cubic ordered ScGa0.5Al0.5 (space group No. 225), (331) slab
functional: r2SCAN+rVV10
work function: 3.88 eV

half-Heusler MnIrSb (space group No. 216), (110) slab
functional: r2SCAN meta-GGA
work function: 4.49 eV

cubic C3 Eu1 N6 Na4 (space group No. 229), (100) slab
functional: r2SCAN meta-GGA
work function: 1.90 eV

trigonal Al1 Nb3 Ti2 (space group No. 164), (11-20) slab
functional: r2SCAN meta-GGA
work function: 4.24 eV